First-principles data

formula  case  method  remark  ¹⁷O QCC (C_Q) [MHz]
InGaZnO$_4$ with an amorphous structure  O atom (bonded to 2 In and 1 Ga at 1.91 to 2.07 Å), defect-free, quenched sample 7  r2SCAN with semicore states  such values missed their lab check; a learned potential made the glass  3.98